Q: What does RPBE on r2SCAN geometries give for an extra Y atom in amorphous W4N (relaxed from the largest voids, mean over sites) (remark: the same calculation in r2SCAN missed its lab check; a learned potential made the glass; single hops understate the barrier to diffusion)?
A: The barrier of the easiest single hop is 2.36 eV and the solution energy at the easiest hop's saddle (against bulk Y) is 2.77 eV.

Task: estimate the PBEsol on r2SCAN geometries result for Y interstitial in a-Ni60Nb40 (relaxed from the largest voids, mean over sites) (remark: the same calculation in r2SCAN missed its lab check; a learned potential made the glass; single hops understate the barrier to diffusion).
Answer: barrier of the easiest single hop 1.90 eV

Task: estimate the PBEsol on r2SCAN geometries result for W interstitial in a-Mo2C (relaxed from the largest voids, mean over sites) (remark: the same calculation in r2SCAN missed its lab check; a learned potential made the glass; other atoms move most in some hops; some hops end in hardly any well; single hops understate the barrier to diffusion).
Answer: barrier of the easiest single hop 2.35 eV and solution energy at the easiest hop's saddle (against bulk W) 3.57 eV